Calculated properties

## fcc Au Σ11 (113)[1-10] symmetric tilt grain boundary containing N solute, solute coverage of one atom per 0.71 nm²
DFT-r2SCAN results
remark: not checked against measurements
free-surface segregation energy from an interstitial site in bulk Au (negative if bound), solute left where the cleavage finds it: -0.83 eV